DFT results

Formula & Functional & Conduction-band effective mass [m0] \\
\hline
β-AlGaO$_{3}$ & GGA-PBEsol & 0.31 \\